Task: estimate the HSE06 at r2SCAN's lattice result for substitutional N on the O site (NO) in monoclinic hafnia (charge +2, at a 3-fold site of O, C1 symmetry, local vibrational mode: the only one, mainly a stretch of O-N) (remark: its lab check passed, but had no case like this).
Answer: harmonic wavenumber 1046 cm-1

Q: What does DFT (r2SCAN) give for a Ga atom (neighbours O at 1.81, 1.85 and 1.86 Å; H at 1.57 Å; nearest metal Zn at 3.10 Å; 1.57 Å from the defect) at an O vacancy holding two H (charge +1; as two H on metals; the missing O was bonded to 2 Ga and 2 Zn; nearest metals Ga at 2.0 Å, Zn at 2.0 Å, Zn at 2.3 Å, Ga at 2.4 Å and Ga at 3.3 Å) in a-GaZnO (Ga:Zn = 5:1) (remark: a learned potential made the glass; this method's Ga and In couplings were 30 to 70% too small in two measured radicals; the isotropic part lacks core polarization; this form is never the stable one in HSE06)?
A: The isotropic ⁶⁹Ga hyperfine coupling is 150 MHz, the principal ⁶⁹Ga hyperfine value (smallest in size) is 139 MHz, the principal ⁶⁹Ga hyperfine value (middle in size) is 140 MHz and the principal ⁶⁹Ga hyperfine value (largest in size) is 171 MHz.

Task: estimate the ωB97M-V/SMD//B3LYP-D4 with no outer waters result for [Sb(C₂O₄)(OH)₂]⁻(aq) (seesaw, singlet, ligand bound by 2 carboxyl O; ligand, in any protonation state: oxalate).
Answer: lowest Wiberg bond order from Sb to the ligand's carboxyl O 0.26, highest Wiberg bond order from Sb to the ligand's carboxyl O 0.47, lowest Wiberg bond order from Sb to hydroxide 0.65 and highest Wiberg bond order from Sb to hydroxide 0.71

Q: What does optB88-vdW//rev-vdW-DF2 give for the reaction MoO2(acac)* → MoO(acac)* + O* on Mo(111) (acac: acetylacetonate) (remark: the same calculation in rev-vdW-DF2 missed its lab check)?
A: The activation barrier from the adsorbed reactant is 0.78 eV.

Task: estimate the HISS result for an interstitial N₂ molecule in 1:1:2 amorphous In-Ga-Zn oxide (ratio In:Ga:Zn) (EF = E_CBM, with respect to N₂(g), site bordering a void, geometry at charge 0: N₂ molecule, both N atoms without metal bonds) (remark: a learned potential made the glass; not checked against measurements; without dispersion; one site in one model; includes a lasting rearrangement of the glass).
Answer: formation energy (charge 0) 1.00 eV

Task: estimate the r2SCAN ΔSCF result for a H interstitial defect (Hᵢ) in cubic scandia in No. 206 (charge +1, atom: Sc with 6 O at 2.06 to 2.20 Å and 1 H at 2.15 Å, 2.1 Å from the defect) (remark: such values missed their lab check, which had only other elements).
Answer: core-level Sc 2p binding-energy shift (relative to the same site in the perfect crystal) 0.25 eV, core-level Sc 2p binding-energy shift (relative to the mean over Sc's sites in the perfect crystal) 0.23 eV, initial-state part of the Sc 2p shift (relative to the same site in the perfect crystal) 0.26 eV and final-state (screening) part of the Sc 2p shift (relative to the same site in the perfect crystal) -0.01 eV

Task: estimate the DFT (r2SCAN) result for an O atom (bonded to 2 In, 1 Ga and 1 Zn at 1.90 to 2.63 Å) in amorphous In-Ga-Zn oxide (In:Ga:Zn = 2:2:1) (defect-free, quenched sample 6) (remark: such values missed their lab check; a learned potential made the glass).
Answer: quadrupole coupling C_Q of ¹⁷O 4.16 MHz and field-gradient asymmetry η 0.67

Q: What does scalar-relativistic Hartree-Fock give for a two-atom system of uncharged Br and Tl in free space (lowest-lying state found, classical elastic scattering, repulsive part of the interaction, vs. relative kinetic energy) (remark: not checked against measurements)?
A: The momentum-transfer cross section (at 100 eV) is 5.29 Å², the momentum-transfer cross section (at 300 eV) is 3.39 Å², the momentum-transfer cross section (at 1000 eV) is 1.94 Å² and the momentum-transfer cross section (at 3000 eV) is 1.06 Å².

Q: What does r2SCAN+rVV10 give for polar orthorhombic (Pca21) Hf0.5Zr0.5O2 with La on 6.25% of the cation sites, Ga on 6.25% of the cation sites and compensating vacancies on 3.12% of the O sites (stress-free, one quasi-random Hf14Zr14La2Ga2O62 cell, uniform polarization reversal with the polar and spacer layers swapping roles) (remark: this method missed its lab check; real films switch at far lower fields)?
A: The intrinsic coercive field from the path's steepest slope (forward) is 9.3 MV/cm and the intrinsic coercive field from the path's steepest slope (backward) is 6.6 MV/cm.

Task: estimate the transition-state theory on rev-vdW-DF2//r2SCAN+rVV10 result for the reaction Si-H* + SiMe3(NMe2) → Si-NMe2* + SiHMe3 (SiMe3(NMe2) = (dimethylamino)trimethylsilane) on Si(110), with one H on each top Si atom (1.25 nm² cell, gas at 10 Pa) (remark: this method missed its lab check on sticking probabilities; with estimated vibrations).
Answer: log10 of the rate constant of the reaction from the adsorbed state in s⁻¹ (250 °C) -12.1

Q: What does DFT (PBEsol) give for Zr₃Cu₂Zn in No. 227 (after r2SCAN structural relaxation)?
A: The mean Fermi velocity is 1.98 ×10⁵ m/s.

Q: What does ωB97M-V//r2SCAN+rVV10 give for the reaction O-H* + SiH3(NiPr2) → O-SiH3* + HNiPr2 (SiH3(NiPr2) = (diisopropylamino)silane) on non-crystalline SiO₂ with 4.1 surface OH groups per square nanometer (slab cell with a surface area of 1.45 nm²) (remark: r2SCAN+rVV10 missed its lab check on barriers; one patch of a glass that a learned potential made; the reference surface relaxed to a lower form; the slab has a lower form)?
A: The activation barrier (from the adsorbed state) is 0.20 eV and the transition-state energy (relative to the separated reactants) is -0.89 eV.

Task: estimate the r2SCAN ΔSCF on r2SCAN+rVV10 geometries result for a C atom (bonded to H, C and S, and to Ru of the surface; one of 2 alike) of intact adsorbed thiophene on clean RuAl(110) surface (coverage = 1.00/nm2) (remark: its lab check passed, but had no case like this; at best metastable, as a reacted form is lower).
Answer: core-level C 1s binding energy (from the Fermi level, calibrated to one measured line) 284.23 eV

Task: estimate the ωB97M(2)//PBE0-D3(BJ) result for the gas-phase reaction Si(nBu)Cl3 → SiCl3 + nBu.
Answer: bond dissociation enthalpy at 298 K 391.1 kJ/mol

Task: estimate the harmonic transition-state theory on optB88-vdW//rev-vdW-DF2 result for CHCCHCHC* → CCHCHC* + CH* on the Si-terminated C49-TiSi₂(021) surface (a < c < b) (remark: the same calculation in rev-vdW-DF2 missed its lab check on barriers; the barrier may be too low, as DFT didn't follow the whole path).
Answer: log10 of the forward rate constant in s⁻¹ (200 °C) -2.7, log10 of the forward rate constant in s⁻¹ (300 °C) 0.2, log10 of the forward rate constant in s⁻¹ (400 °C) 2.1 and log10 of the backward rate constant in s⁻¹ (300 °C, per site at unit coverages) -1.8

Q: What does HSE06 on r2SCAN geometries give for Si-doped ZnO (P63mc, 2.78% of Zn sites substituted, 1.2×10²¹ cm⁻³) (non-SOC calculation, ordered array of neutral impurities, host at its undoped r2SCAN lattice constants) (remark: this method missed its lab check)?
A: The rise of the absorption edge (undoped host with as many electrons in rigid bands) is 1.887 eV, the optical effective mass (undoped host with as many electrons in rigid bands) is 0.533 m_e and the unscreened plasma energy (undoped host with as many electrons in rigid bands) is 2.47 eV.

Task: estimate the DFT-LDA result for polar orthorhombic (Pca21) HfO2 with Gd on 12.5% of the cation sites, Ti on 6.25% of the cation sites and compensating vacancies on 3.12% of the O sites (stress-free, one quasi-random Hf26Gd4Ti2O62 cell, uniform polarization reversal with oxygen crossing the cation planes, through Pbcm) (remark: the same calculation in r2SCAN+rVV10 missed its lab check; the polar phase is strongly distorted; real films switch at far lower fields).
Answer: intrinsic coercive field from the path's steepest slope (forward) 17.7 MV/cm and intrinsic coercive field from the path's steepest slope (backward) 27.0 MV/cm

Task: estimate the transition-state theory on r2SCAN+rVV10 result for the reaction O-H* + HfI4 → O-HfI3* + HI on amorphous MoO₃ with an OH density of 4.1 nm⁻², as a model of native Mo oxide (supercell area 1.46 nm², p_gas = 10 Pa) (remark: not checked against measurements; a structure isn't fully relaxed; one patch of a glass that a learned potential made).
Answer: Arrhenius activation energy of desorption of the gaseous product (250 °C) 0.38 eV, log10 of the prefactor of desorption of the gaseous product in s⁻¹ (250 °C) 15.2 and log10 of the rate constant of desorption of the gaseous product in s⁻¹ (250 °C) 11.5

Task: estimate the r2SCAN+rVV10 result for Ti_ads on free-standing monolayer puckered GeS (remark: the same atoms are lower as another defect; such values missed their lab check).
Answer: transition level above valence band (0/-1) 2.06 eV, transition level below conduction band (0/-1) -0.08 eV and transition level relative to the vacuum level (0/-1) -3.28 eV

Q: What does HSE06 on r2SCAN geometries give for an O atom (bonded to 2 In and 1 Ga; 2.84 Å from the defect) at interstitial H (charge -1; as H on metal; nearest metals In at 1.9 Å, In at 2.0 Å, In at 3.6 Å, In at 3.7 Å and In at 3.7 Å) in reduced-density amorphous InGaZnO₄ (ρ = 5.53 g cm⁻³) (remark: such values missed their lab check; a learned potential made the glass; usually not the lowest form at this charge)?
A: The quadrupole coupling C_Q of ¹⁷O is 5.17 MHz.

Task: estimate the a collision-limit estimate on CCSD(T)//PBE0-D3(BJ) result for the gas-phase reaction BiMe2(NCO) → BiMe2 + NCO (remark: not checked against measurements).
Answer: log10 of an upper bound on the high-pressure rate constant in s⁻¹ (200 °C) -16.2, log10 of an upper bound on the high-pressure rate constant in s⁻¹ (300 °C) -10.2 and log10 of an upper bound on the high-pressure rate constant in s⁻¹ (400 °C) -6.0

Task: estimate the scalar-relativistic r2SCAN result for a two-atom system of uncharged He and W in free space (lowest electronic state found, classical scattering, repulsive part of the potential, W projectile on a stationary He target, lab-frame energy) (remark: not checked against measurements).
Answer: nuclear stopping cross section (at 4693 eV) 340 eV Å², nuclear stopping cross section (at 14079 eV) 531 eV Å², nuclear stopping cross section (at 46930 eV) 761 eV Å² and nuclear stopping cross section (at 140790 eV) 918 eV Å²

Task: estimate the DFT (r2SCAN) result for Nb in Im-3m (in tension along [100], other stresses relaxed).
Answer: transverse strain (perpendicular to the load and to [010], at 1% tensile strain) -0.3 %, transverse strain (perpendicular to the load and to [010], at 2.5% tensile strain) -0.8 % and transverse strain (perpendicular to the load and to [010], at 5% tensile strain) -1.6 %

Q: What does DFT (r2SCAN) give for an Ar interstitial defect (Arᵢ) in monoclinic zirconium dioxide in No. 14 (remark: the spin is unsure; a lower state may be missing)?
A: The unpaired electrons (charge +2) is 0.0, the unpaired electrons (charge 0) is 0.0, the unpaired electrons (charge -1) is 1 and the local moment on the Ar atom (charge -1, in its PAW sphere) is -0.01 μB.

Q: What does DFT (PBEsol) give for Al on Ti's site in rock-salt TiN in Fm-3m (remark: not checked against measurements)?
A: The change in formation energy at a hydrostatic volume change of -1.5% is -46 meV, the change in formation energy at a hydrostatic volume change of +1.5% is 42 meV, the change in formation energy at -2% biaxial strain in the (001) plane is -124 meV, the change in formation energy at +2% biaxial strain in the (001) plane is 66 meV, the change in formation energy at -1% strain under uniaxial stress along [100] is -23 meV and the change in formation energy at +1% strain under uniaxial stress along [100] is 16 meV.

Q: What does r2SCAN-D4//ωB97X-D3(BJ) give for the gas-phase dissociative ionization e⁻ + SnCl2(thf) → SnCl(thf) + Cl⁺ + 2 e⁻ (thf: tetrahydrofuran) (remark: not checked against measurements)?
A: The thermochemical threshold energy at 0 K is 17.19 eV.

Q: What does rev-vdW-DF2 give for SiClCH3 adsorbed on Ni-terminated δ-Ni2Si(100) (axes b < a < c) (remark: this method missed its lab check; some starts fell apart, so it may be short-lived)?
A: The formation energy (against CH4(g), SiH4(g), HCl(g) and H2(g)) is -1.92 eV.

Task: estimate the r2SCAN + spin-orbit coupling + Boltzmann transport with a constant relaxation time result for IrSn₂ in No. 225 (after r2SCAN structural relaxation) (remark: the same calculation in r2SCAN missed its lab check on Hall coefficients for a constant mean free path).
Answer: ordinary weak-field Hall coefficient at 295 K (negative if electron-like) 3.62 ×10⁻¹⁰ m³/C

Q: What does DD-PBE0 give for V_OH defect (one H inside an O vacancy) in a-In-Ga-Zn-O with In:Ga:Zn = 3:1:1 (EF = E_CBM, μ referenced to ½O₂ and ½H₂) (remark: a learned potential made the glass; not checked against measurements; some of its traps are shallow in r2SCAN, and may ionise in a larger cell)?
A: The standard deviation over sites of the formation energy (charge -1) is 0.66 eV.

Q: What does r2SCAN+rVV10 give for the reaction TiCl4 → TiCl3* + Cl* at a full inhibitor layer of acetylacetone (enol) (bound by Hacac → C5H7O2* + ½ H2; 2.5 per nm²), less one molecule per cell, on Ru (0001), bare (slab cell with a surface area of 1.57 nm²) (remark: not checked against measurements; from a constrained structure, not a true saddle; other bonds change too)?
A: The transition-state energy (relative to the separated reactants) is -2.24 eV and the shift of the transition-state energy by the inhibitor (inhibited less uninhibited surface, each at its best site) is 1.08 eV.

Task: estimate the LAK on r2SCAN geometries result for a Ga atom (neighbours O at 1.82, 1.84, 1.88 and 1.89 Å; nearest metal Zn at 3.06 Å; 4.66 Å from the defect) at an O vacancy (charge +1; the missing O was bonded to 2 Ga and 2 Zn; nearest metals Ga at 1.8 Å, Ga at 2.0 Å, Zn at 2.5 Å, Zn at 2.5 Å and Zn at 2.8 Å) in a-GaZnO (Ga:Zn = 2:1) (remark: a learned potential made the glass; this form is never the stable one in HSE06).
Answer: net s spin on the atom (in its PAW sphere) 0.001 electrons, net p spin on the atom (in its PAW sphere) 0.001 electrons and net d spin on the atom (in its PAW sphere) 0.000 electrons

Task: estimate the HSE06 (partly with r2SCAN force constants) + T-matrix and Boltzmann transport result for a F interstitial defect (Fᵢ) in 4H-silicon carbide in No. 186 (4H host, 1×10²⁰ defects per cm³ in charge state -1, single-mode RTA at 300 K, scattering by free electrons and holes omitted) (remark: the same calculation in r2SCAN missed its lab check on dopants that give free carriers; the defect's scattering is probably a little low; from a small supercell, whose images affect the defect strongly).
Answer: phonon frequency (below which 50% of the heat is carried) 4.1 THz and phonon mean free path (below which 50% of the heat is carried) 960 nm